Computed values

When La4O3 (I4/mmm) (-1% biaxial strain in the (001) plane) is calculated with DFT (r2SCAN), the density of states within about 0.2 eV of the Fermi energy is 0.612 states/eV per atom, the E(ε) − E(0) is 2.349 meV atom⁻¹ and the average in-plane normal stress (+ tensile, − compressive) is -2.028 GPa.
We ran DFT (PBEsol) on AlCdPd2Sr (I-4m2, tetragonal) (with the lattice vectors of SrPd2GaAl) and found that its density of states within about 0.2 eV of the Fermi energy is 0.433 states/eV per atom, its polycrystalline shear modulus in the Voigt-Reuss-Hill approximation is 21.33 GPa, its aggregate Young's modulus Y (VRH) is 59.94 GPa, its second-order elastic constant C11 is 125.3 GPa, its second-order elastic constant C12 is 77.86 GPa and its second-order elastic constant C13 is 108.2 GPa.